Simulation summary

## 4H-CSi [P6₃mc, hexagonal], N substituting for C complexed with a N interstitial defect (N_C–Nᵢ), at the k site of C, total magnetic moment 0 μ_B for q = +2 and 1 μ_B for q = +1
HISS results
remark: the pair isn't bound at some charges; such values missed their lab check
0 K emission peak width (FWHM) for capture of a CBM electron by the +2 charge state: 0.51 eV

## bare Rh(111), surface Rh atom (bonded to 9 Rh, and to Ti of the adsorbate; level with the adsorbate-free surface's top heavy atom; one of 2 alike) beside the adsorbed product of the step TiCl3* → TiCl2* + Cl* (earlier: TiCl4 dissociates at its bond to Cl), coverage 1.01 per nm²
PBEsol ΔSCF on r2SCAN+rVV10 geometries results
remark: its lab check passed, but had no case like this; the product may have lower forms
binding energy of the Rh 3d5/2 photoemission line (zero at the Fermi level, calibrated using one measured line): 307.00 eV
Rh 3d5/2 chemical shift referenced to the substrate's own Rh 3d5/2 line: -0.22 eV

## MoCl₄ on NH-precovered Mo(110) (10.7 NH/nm²), lateral cell area: 1.12 nm²
RPBE//rev-vdW-DF2 results
remark: the same calculation in rev-vdW-DF2 missed its lab check on clean surfaces; an adsorbed state may be short-lived; it may split as it lands
E_ads − E_ads(clean surface), positive if weaker: 2.81 eV

## gaseous Mn(CF3)(CO)5, name: pentacarbonyl(trifluoromethyl)manganese
G0W0@ωB97X-D3(BJ)//ωB97X-D3(BJ) results
remark: not checked against measurements
ionization energy of occupied level 13, counted from the highest, degenerate levels grouped: 18.3 eV
ionization energy of occupied level 14, counted from the highest, degenerate levels grouped: 18.8 eV
ionization energy of occupied level 15, counted from the highest, degenerate levels grouped: 19.6 eV
ionization energy of occupied level 16, counted from the highest, degenerate levels grouped: 20.7 eV
ionization energy of occupied level 17, counted from the highest, degenerate levels grouped: 22.1 eV
ionization energy of occupied level 18, counted from the highest, degenerate levels grouped: 35.6 eV

## O_i point defect near the interface of a-HfO₂ on a-SiO₂, depth of 3.4 Å in amorphous HfO₂ from interface 2, 2 O neighbor(s) in charge state +2, 4 Hf neighbor(s) in charge state -2
HSE results
remark: one site in one model; not converged with the cell's size; its depth differs with its charge; this method missed its lab check
effective correlation energy U_eff at charge state +1: -1.22 eV

## 4 layers of GaS stacked AbbA BccB CbbC BaaB (anion sites in capitals), registry given bottom first, anions in caps
HSE06 on r2SCAN+rVV10 geometries results
remark: not checked against measurements
computed band-gap energy: 2.5 eV

## a-SiO₂ with 4.1 OH/nm², reaction O-H* + O-Sb(NMe2)2* → (O)2Sb(NMe2)* + HNMe2 (later ligand exchange; following O-H* + Sb(NMe2)3 → O-Sb(NMe2)2* + HNMe2; the grafted Sb is bonded to one O of the surface), lateral cell area of 1.45 nm²
RPBE//r2SCAN+rVV10 results
remark: not checked against measurements; may be largely strain; one patch of a glass that a learned potential made
reaction energy with products at infinite separation: 0.17 eV
reaction energy with products still adsorbed: 0.38 eV
E_des of the gaseous product: -0.21 eV

## MoBr₄ on Si-terminated tetragonal MoSi₂(112) with 8.1 preadsorbed Cl atoms per nm², lateral cell area: 1.24 nm²
rev-vdW-DF2 results
remark: the layer has a lower arrangement that the search missed; may include a further rebuilding of the surface; a rough estimate, and no saddle
energy barrier for the molecule to penetrate the adlayer, relative to the gas phase: 0.37 eV

## tetragonal O₃SrTi [I4/mcm, tetragonal], Cd substituting for Ti (Cd_Ti), charge -1, spin 1/2, about C1 symmetry, nucleus: O with 2 Ti at 1.89 to 2.06 Å and 2 Sr at 2.72 to 2.74 Å, 2.69 Å from the atom with the most spin
PBEsol on HSE06 geometries results
remark: this charge is never the stable one; some of the distortion may be the host's own
isotropic hyperfine interaction with the oxygen-17 nucleus: -6.68 MHz
anisotropic ¹⁷O hyperfine coupling constant b (A∥ = a + 2b): -10.7 MHz
N↑ − N↓ in the atom's Voronoi cell: 0.070 electrons

## aqueous-phase [Sn(NO₃)₂(H₂O)₂], roughly pentagonal pyramidal, singlet, ligand bound by 4 O; ligand, in any protonation state: nitrate
B3LYP-D4/C-PCM with 12 explicit outer waters results
average distance between Sn and the ligand's coordinating O: 2.599 Å
average Sn–OH₂ bond length: 2.478 Å
hydrogen-bond number NHB (donor: solute, acceptor: outer waters): 4
number of H-bonds accepted by the solute from the outer waters: 5

## F on O's site in amorphous Ga-Zn oxide (Ga:Zn = 2:1), mean over sites, Fermi level at the conduction band minimum, against ½F2 and ½O2
r²SCAN results
remark: a learned potential made the glass; not checked against measurements
defect formation energy, q = +1: -0.35 eV
defect formation energy, q = -1: 0.63 eV

## interstitial Pd in a-SiCN:H with 39 at.% H, in the 0 charge state, mean over the most stable site of each cell
r2SCAN+rVV10 on r2SCAN geometries results
remark: not checked against measurements; the glass is a bond-switching model
incorporation energy with respect to bulk Pd: 0.84 eV
solution energy relative to a free Pd atom: -3.60 eV